- Ba2YCu3O8 (P4/mmm), +2% biaxial strain in the (001) plane, other dimensions held: r2SCAN electronic DOS in a window of about ±0.4 eV centered on the Fermi energy 0.487 states/eV per atom, energy difference ΔE with respect to the unstrained lattice 10.65 meV per atom, average in-plane normal stress (+ tensile, − compressive) 7.071 GPa
- monoclinic WHf2SnS8 (C2/m): PBE electronic DOS in a window of about ±0.4 eV centered on the Fermi energy 0.323 states/eV per atom